Computed values

Crystal & Symmetry & Case & Method & Remark & Result \\
\hline
Ir2ZnGe & P4/mmm & - & PBEsol & - & frequency of the lowest Γ-point optical mode (negative values denote imaginary frequencies) 84.08 cm⁻¹; ab-plane electron-phonon resistivity at 300 K 9.989 μΩ·cm; ρ$_c$ (phonon-limited, 300 K) 13.21 μΩ·cm; λ$_e$-ph 0.190; 300 K electron mean free path 20.17 nm \\
La2SbSe & R-3m & - & PBEsol & - & frequency of the lowest Γ-point optical mode (negative values denote imaginary frequencies) 99.67 cm⁻¹; ab-plane electron-phonon resistivity at 300 K 28.61 μΩ·cm; ρ$_c$ (phonon-limited, 300 K) 24.03 μΩ·cm; λ$_e$-ph 0.268; 300 K electron mean free path 8.315 nm \\
2H-ScCuO2 & P63/mmc & - & r²SCAN+D3(BJ)-ATM & - & frequency of the lowest Γ-point optical mode (negative values denote imaginary frequencies) 50.70 cm⁻¹; mean electronic dielectric constant ε$_∞$ 5.520; direction-averaged n(0) 2.349; birefringence n$_∥$ − n$_⊥$ relative to the optic axis -0.190 \\
In$_3$Al$_3$NP$_5$ & P3m1 & P = 1.5 GPa & N12 & - & frequency of the lowest Γ-point optical mode (negative values denote imaginary frequencies) 38.74 cm⁻¹ \\
γ-molybdenum monocarbide & P$\bar{6}$m2 & (10$\bar{1}$0) plane strained biaxially by +2% & r2SCAN & - & frequency of the lowest Γ-point optical mode (negative values denote imaginary frequencies) 450.4 cm⁻¹ \\
HfVI$_6$ & P$\bar{3}$1m & - & rVV10 & not the ground state & frequency of the lowest Γ-point optical mode (negative values denote imaginary frequencies) 42.35 cm⁻¹ \\
VPt & P4/mmm & (100) plane strained biaxially by +4.5% & PET-OMat-S (machine-learned potential) & - & frequency of the lowest Γ-point optical mode (negative values denote imaginary frequencies) 122.9 cm⁻¹ \\
Cr$_2$Mn$_3$Al & P4/mmm & - & r2SCAN & - & frequency of the lowest Γ-point optical mode (negative values denote imaginary frequencies) 120.6 cm⁻¹ \\
Zn$_3$Se$_2$Te & Imm2 & (001) plane strained biaxially by +3% & PBEsol & - & frequency of the lowest Γ-point optical mode (negative values denote imaginary frequencies) 60.41 cm⁻¹ \\
Y$_2$LuFeO & P4/mmm & P = 15 GPa & MACE-MPA-0 (machine-learned potential) & - & frequency of the lowest Γ-point optical mode (negative values denote imaginary frequencies) 50.10 cm⁻¹ \\
BiN$_2$F$_5$ & Immm & +3.6% shear, axes [010] and [100] & PET-OMAD-S+D3(BJ) (machine-learned potential) & - & frequency of the lowest Γ-point optical mode (negative values denote imaginary frequencies) 31.57 cm⁻¹ \\
GaAl2B2Sb5 & R3m & - & r2SCAN & - & frequency of the lowest Γ-point optical mode (negative values denote imaginary frequencies) 40.00 cm⁻¹ \\
Y$_4$Au$_3$Li & P4/mmm & (001) plane strained biaxially by +1.2% & PBEsol & - & frequency of the lowest Γ-point optical mode (negative values denote imaginary frequencies) 36.84 cm⁻¹ \\
CaGa$_2$S$_2$Se$_2$ & Cccm & - & r2SCAN & - & frequency of the lowest Γ-point optical mode (negative values denote imaginary frequencies) 52.87 cm⁻¹ \\
Ni$_5$Si & Cmmm & - & HSE06 & doubtful & frequency of the lowest Γ-point optical mode (negative values denote imaginary frequencies) -446.0 cm⁻¹ \\
Be$_3$Cd$_3$SeTe$_5$ & P3m1 & - & PBEsol & - & frequency of the lowest Γ-point optical mode (negative values denote imaginary frequencies) 19.55 cm⁻¹ \\
Ca$_2$MgB$_2$O$_6$ & C2/m & - & PBEsol & - & frequency of the lowest Γ-point optical mode (negative values denote imaginary frequencies) 98.00 cm⁻¹; mean electronic dielectric constant ε$_∞$ 3.282; direction-averaged n(0) 1.812 \\
CaMgAsCl & R$\bar{3}$m & - & PBEsol+D3(BJ) & doubtful: it relaxed to a cell whose proportions differ from the given one's by over 8% & frequency of the lowest Γ-point optical mode (negative values denote imaginary frequencies) 85.08 cm⁻¹ \\
Sb$_2$S$_2$Se & R$\bar{3}$m & (0001) plane strained biaxially by -1.5% & LDA & doubtful: it relaxed to a cell whose proportions differ from the given one's by over 8% & frequency of the lowest Γ-point optical mode (negative values denote imaginary frequencies) 65.10 cm⁻¹ \\
Sr2ZnSe2F2 & P-4m2 & - & PBEsol & - & frequency of the lowest Γ-point optical mode (negative values denote imaginary frequencies) 78.81 cm⁻¹; mean electronic dielectric constant ε$_∞$ 4.990; direction-averaged n(0) 2.234 \\
In$_5$NSb$_4$ & I$\bar{4}$ & - & SevenNet-0 (machine-learned potential) & - & frequency of the lowest Γ-point optical mode (negative values denote imaginary frequencies) 43.28 cm⁻¹ \\
BaGa & R-3m & +3% uniaxial strain along [11-20] & LDA & - & frequency of the lowest Γ-point optical mode (negative values denote imaginary frequencies) 32.97 cm⁻¹ \\
Lu$_2$OSeF$_2$ & R$\bar{3}$m & (11$\bar{2}$0) plane strained biaxially by +1% & r2SCAN & - & frequency of the lowest Γ-point optical mode (negative values denote imaginary frequencies) 50.51 cm⁻¹; mean electronic dielectric constant ε$_∞$ 4.627; direction-averaged n(0) 2.151 \\
GaB$_3$N$_4$ & Pm & in the unit cell of ScB$_3$N$_4$ & r2SCAN & - & frequency of the lowest Γ-point optical mode (negative values denote imaginary frequencies) 204.4 cm⁻¹ \\